First-principles data

| crystal | symmetry | theory | result |
|---|---|---|---|
| LaLuIrO6 (lanthanum lutetium iridium oxide) | P312 | r²SCAN | mass density 7.67 g/cm³; cohesive energy (E_coh) 6.03 eV per atom |
| ZrCu2P2 | P-3m1 | HSEsol | mass density 6.16 g/cm³; decomposition energy (negative if stable) -61 meV/atom |